First-principles data

DD-r2SCAN + one-dimensional multiphonon theory with HSE06 coupling run on monoclinic HfO₂, lead atom occupying a hafnium lattice site (Pb_Hf), net spin 1 μB at charge +1 and 0 μB at charge 0 (remark: the host also self-traps holes; from an extrapolated curve; near or past the s-wave limit, so it only shows fast capture; such values missed their lab check badly, and real capture can be far faster) finished: σp (direct multiphonon, 300 K, q = 0) = 2.4e-14 cm²
r2SCAN-D4/SMD//B3LYP-D4 run on aqueous cleavage of the Si-C bond of Si(OH)3-CH=CH2 (a cluster model of a low-k film, as made or after a plasma) by HF, 3 further explicit waters, etchant at 1 mol/L, an alternative to the lowest path found, direct path with no adduct (remark: this method missed its lab check) finished: ΔG‡(25 °C, largest rise from reactants or any earlier minimum) = 121.1 kJ/mol
DFT-HSE06 run on h-BN in P63/mmc, vacancy of B, at the measured lattice, charge -1, spin 1, about D3h symmetry, nucleus: B with 3 N at 1.43 to 1.45 Å, 3.81 Å from the atom with the most spin, mean of 3 alike (remark: in a test radical the isotropic part was over 25% off the all-electron value) finished: a_iso(¹¹B) = -0.77 MHz, axial part b of the boron-11 hyperfine tensor (where A∥ = a + 2b) = 0.28 MHz
optB88-vdW//rev-vdW-DF2 run on HCOO* on Ir(111), 1.03 nm² cell finished: coverage-dependent average formation energy per adsorbate, θ = 1.0 nm⁻², relative to H₂O, CH₄ and H₂ in the gas phase = 0.99 eV, coverage-dependent average formation energy per adsorbate, θ = 2.9 nm⁻², relative to H₂O, CH₄ and H₂ in the gas phase = 0.94 eV, coverage-dependent average formation energy per adsorbate, θ = 4.8 nm⁻², relative to H₂O, CH₄ and H₂ in the gas phase = 0.91 eV, coverage-dependent average formation energy per adsorbate, θ = 5.8 nm⁻², relative to H₂O, CH₄ and H₂ in the gas phase = 0.90 eV, coverage-dependent average formation energy per adsorbate, θ = 6.8 nm⁻², relative to H₂O, CH₄ and H₂ in the gas phase = 0.90 eV, coverage-dependent average formation energy per adsorbate, θ = 7.8 nm⁻², relative to H₂O, CH₄ and H₂ in the gas phase = 0.90 eV
transition-state theory on PBE0-D3(BJ) run on gas-phase reaction TiCp2Cl2 + SiH4 → TiCp2HCl + SiH3Cl (remark: not checked against measurements) finished: log10 of the pseudo-first-order rate coefficient (s⁻¹) at 200 °C under 100 Pa of the co-reactant = -9.5, log10 of the pseudo-first-order rate coefficient (s⁻¹) at 300 °C under 100 Pa of the co-reactant = -7.4, log10 of the pseudo-first-order rate coefficient (s⁻¹) at 400 °C under 100 Pa of the co-reactant = -5.9
HSE06-D3(BJ)//r2SCAN+rVV10 run on β-phase Si₃N₄(0001) with surface group densities of 6.0 nm⁻² (NH₂) and 6.0 nm⁻² (NH), reaction N-Hf(NH2)2(NEtMe)* + NH3 → N-Hf(NH2)3* + HNEtMe (co-reactant's ligand exchange; following N-H* + Hf(NEtMe)4 → N-Hf(NEtMe)3* + HNEtMe and then N-Hf(NEtMe)3* + NH3 → N-Hf(NH2)(NEtMe)2* + HNEtMe and then N-Hf(NH2)(NEtMe)2* + NH3 → N-Hf(NH2)2(NEtMe)* + HNEtMe; the grafted Hf is bonded to one NH and one NH2 of the surface), 1.50 nm² cell (remark: not checked against measurements) finished: adsorption energy of the reactant before it reacts (negative values mean binding) = -0.60 eV, energy change on going from the separated reactants to the separated products = 0.21 eV, energy of reaction from isolated reactants to isolated products, at the best site identified = 0.16 eV, reaction energy excluding product desorption (separated reactants to adsorbed products) = -0.15 eV, desorption energy E_des (gaseous product) = 0.36 eV
HSE06 on r2SCAN geometries run on amorphous phase of In-Ga-Zn-O with 1:1:2 cation stoichiometry, Ga atom (bonded to 4 O; 3.82 Å from the defect) at interstitial H (charge +1; as a hydroxyl; nearest metals Zn at 2.3 Å, In at 2.5 Å, Zn at 2.6 Å, In at 2.7 Å and Zn at 3.2 Å) (remark: such values missed their lab check; a learned potential made the glass) finished: ⁷¹Ga quadrupolar coupling constant C_Q = -18.9 MHz
HSE06 on r2SCAN+rVV10 geometries run on (Mg, Zr) co-doped layered hexagonal AlN with 25% Mg and 25% Zr on the cation sites, layers held flat, stress-free, one quasi-random Al24Mg12Zr12N48 cell (remark: not checked against measurements) finished: energy relative to the wurtzite phase = 39.8 meV per formula unit
scalar-relativistic ωB97M-V run on C + Pb system (two neutral atoms in free space), lowest electronic state found, head-on collision, by centre-of-mass energy (remark: not checked against measurements; lacks spin-orbit coupling, which matters here) finished: distance of closest approach at 1 eV = 1.605 Å, distance of closest approach at 3 eV = 1.517 Å, distance of closest approach at 10 eV = 1.351 Å, distance of closest approach at 30 eV = 1.146 Å, distance of closest approach at 100 eV = 0.894 Å
transition-state theory on optB88-vdW//r2SCAN+rVV10 run on bare TiN(100) surface, reaction Hf(OiPr)4 → C12H27HfO4* + H* (by C-H scission, on the surface's metal atoms; Hf(OiPr)4 = tetraisopropoxohafnium), 1.78 nm² cell, gas at 10 Pa (remark: r2SCAN+rVV10 missed its lab check on sticking probabilities; assumes that the H is carried off) finished: log10 of the site-normalised net rate (s⁻¹) at 150 °C, parallel reactions not considered = -7.7, log10 of the site-normalised net rate (s⁻¹) at 250 °C, parallel reactions not considered = -3.8, log10 of the site-normalised net rate (s⁻¹) at 350 °C, parallel reactions not considered = -1.2, log10 of the site-normalised net rate (s⁻¹) at 450 °C, parallel reactions not considered = 0.7
optB88-vdW//r2SCAN+rVV10 run on bare Cu(111), reaction Zr(NMe2)4 → Zr(NMe2)3* + NMe2* (Zr(NMe2)4 = tetrakis(dimethylamido)zirconium) at a full inhibitor layer of acetic acid (bound by AcOH → C2H3O2* + ½ H2; 6.7 per nm²), less one molecule per cell,, 1.48 nm² cell (remark: not checked against measurements; the inhibitors move aside, over an unknown barrier) finished: reaction energy with the products still adsorbed, referenced to the separated reactants = -1.31 eV
DD-r2SCAN + one-dimensional multiphonon theory with HSE06 coupling run on Si-I, interstitial scandium atom (Scᵢ), net spin 0 μB at charge +3 and 1 μB at charge +2 (remark: other routes probably dominate; such values missed their lab check badly, and real capture can be far faster) finished: σp (direct multiphonon, 300 K, q = +2) = 3.8e-20 cm²
DD-r2SCAN run on diamond-cubic Ge in Fd3̄m, #227, substitutional platinum dopant (Pt_Ge), net spin 0 μB at charge 0 and 1 μB at charge -1 (remark: the spin is unsure; such values missed their lab check) finished: photoluminescence linewidth at 0 K for recombination of a conduction-band electron with the defect in charge state 0 = 0.04 eV
transition-state theory on RPBE//r2SCAN+rVV10 run on HfF4(100), ligand transfer F* + BBr3 → Br* + BFBr2, which hands Br to a top Hf atom (originally bonded to 6 F), 1.52 nm² cell (remark: r2SCAN+rVV10 missed its lab check on barriers; a lower path may exist) finished: log10 of the rate per empty site in s⁻¹ for gas-phase reactant at 1 Torr crossing the barrier at 150 °C = -9.0, log10 of the rate per empty site in s⁻¹ for gas-phase reactant at 1 Torr crossing the barrier at 250 °C = -7.2, log10 of the rate per empty site in s⁻¹ for gas-phase reactant at 1 Torr crossing the barrier at 350 °C = -5.9
LAK with a full core hole on r2SCAN geometries run on amorphous phase of In-Ga-Zn-O with 3:1:1 cation stoichiometry, O atom (of a hydroxyl; neighbours Ga at 1.94 Å (which has 4 O), Zn at 2.06 Å (4 O); H at 0.972 Å; 0.97 Å from the defect) at interstitial H (charge +1; as a hydroxyl; nearest metals Ga at 2.4 Å, Zn at 2.7 Å, Zn at 2.8 Å, Zn at 2.9 Å and Ga at 3.0 Å) (remark: such values missed their lab check; a learned potential made the glass) finished: shift in the O K-edge absorption threshold with respect to the same atom without the defect = 1.74 eV, O K-edge XAS centroid shift vs. the same atom in the defect-free structure = 0.93 eV
B2GP-PLYP-D3(BJ)//ωB97X-D3(BJ) run on the gas-phase dissociative ionization e⁻ + HfI(NMe2) → HfI + NMe2⁺ + 2 e⁻ (remark: not checked against measurements; spin-contaminated; a ground state's spin is unsure; the ion is taken intact, though it has a lower isomer) finished: 0 K thermochemical threshold energy = 13.12 eV